Calculated properties

Formula, Space group, Case, Functional, Remark, A_iso(⁴³Ca) [MHz], Anisotropic ⁴³Ca hyperfine constant b (A∥ = a + 2b) [MHz]
GaN, -, "defect pair of a calcium substitutional on gallium and a lithium substitutional on gallium, charge -2, spin 1/2, about Cs symmetry, nucleus: Ca with 5 N at 2.19 to 2.93 Å, part of the defect, 2.19 Å from the atom with the most spin", PBEsol on HSE06 geometries, the isotropic part lacks core polarization, -5.94, -6.37
β-Ga2O3, C2/m, "Be on Ga's site next to Ca on Ga's site, charge -1, spin 1/2, on the Ga site with 4 O at a mean 1.84 Å and the Ga site with 6 O at a mean 2.00 Å, about C1 symmetry, nucleus: Ca with 6 O at 2.15 to 2.35 Å, part of the defect, 2.33 Å from the atom with the most spin", DD-PBE0 on HSE06 geometries, the isotropic part lacks core polarization, 2.25, -0.33
AlN, -, "defect pair of a calcium substitutional on aluminum and a scandium substitutional on aluminum, charge +1, spin 1, about Cs symmetry, nucleus: Ca with 5 N at 2.18 to 2.75 Å, part of the defect, 2.22 Å from the atom with the most spin", hybrid DFT (HSE06), the isotropic part lacks core polarization, -24.8, -3.63